{"formula": "S at the Σ11 (332)[1-10] symmetric tilt grain boundary in fcc Cu", "case": "substituting on the most open Cu site, one solute atom per 1.20 nm²", "xc": "r2SCAN meta-GGA", "remark": "this method missed its lab check", "E_seg relative to a substitutional site in bulk Cu (negative if bound) [eV]": -0.54}